Computed values

Compound & System & Method & Remark & Result \\
\hline
Pt(111) (clean surface) & ordered monolayer of the phosphonic acid C12H27O3P (R-PO(OH)2 → RPO3* + H2, R = dodecyl), coverage 3.75 molecules nm⁻², 1 per surface cell & r2SCAN+rVV10 on rev-vdW-DF2 geometries & not checked against measurements & reaction energy per molecule relative to the uncoated surface and gas-phase molecules (negative = favorable) -0.93 eV; work function of the bare surface 5.84 eV \\
bare rutile TiO2(110) & ordered monolayer of the sulfonic acid C4H10O3S (R-SO3H → RSO3* + H*, R = butyl, H* on a surface anion), coverage 3.49 molecules nm⁻², 2 per surface cell & r2SCAN+rVV10 on rev-vdW-DF2 geometries & not checked against measurements; sensitive to the slab's thickness & reaction energy per molecule relative to the uncoated surface and gas-phase molecules (negative = favorable) -2.37 eV \\
bare (10-10)-oriented GaN surface & ordered monolayer of the alcohol C18H38O (R-OH → RO* + H*, R = octadecyl, H* on a surface anion), coverage 4.06 molecules nm⁻², 2 per surface cell & optB88-vdW on rev-vdW-DF2 geometries & not checked against measurements & reaction energy per molecule relative to the uncoated surface and gas-phase molecules (negative = favorable) -4.61 eV \\
bare tetragonal SrTiO3(001), TiO2-ended & ordered monolayer of the phosphonic acid C4H11O3P (R-PO(OH)2 → RPO3H* + H*, R = butyl, H* on a surface anion), coverage 3.3 molecules nm⁻², 1 per surface cell & optB88-vdW on rev-vdW-DF2 geometries & not checked against measurements & reaction energy per molecule relative to the uncoated surface and gas-phase molecules (negative = favorable) -3.67 eV \\
Cu(100) (clean surface) & ordered monolayer of the alcohol C4H10O (R-OH → RO* + ½ H2, R = butyl), coverage 5.26 molecules nm⁻², 2 per surface cell & r2SCAN+rVV10 on rev-vdW-DF2 geometries & not checked against measurements & reaction energy per molecule relative to the uncoated surface and gas-phase molecules (negative = favorable) -0.91 eV; work function of the bare surface 4.67 eV \\
bare (110)-oriented RuAl surface & ordered monolayer of the carboxylic acid C12H24O2 (R-COOH → RCOO* + ½ H2, R = undecyl), coverage 5.32 molecules nm⁻², 2 per surface cell & BEEF-vdW on rev-vdW-DF2 geometries & not checked against measurements; r2SCAN+rVV10's magnetism here may be an artefact & reaction energy per molecule relative to the uncoated surface and gas-phase molecules (negative = favorable) -1.67 eV; work function of the bare surface 4.91 eV \\
bare WC(0001), ending in W & ordered monolayer of the phosphonic acid C12H27O3P (R-PO(OH)2 → RPO3H* + ½ H2, R = dodecyl), coverage 4.55 molecules nm⁻², 1 per surface cell & optB88-vdW on rev-vdW-DF2 geometries & not checked against measurements & reaction energy per molecule relative to the uncoated surface and gas-phase molecules (negative = favorable) -4.38 eV \\
Al(111) (clean surface) & ordered monolayer of the phosphonic acid C2H7O3P (R-PO(OH)2 → RPO3H* + ½ H2, R = ethyl), coverage 4.15 molecules nm⁻², 2 per surface cell & rev-vdW-DF2 & not checked against measurements; a thicker slab binds a little more weakly & reaction energy per molecule relative to the uncoated surface and gas-phase molecules (negative = favorable) -2.62 eV; SAM formation energy per area vs the unfunctionalized surface and gas-phase precursor (favorable when negative) -10.9 eV/nm² \\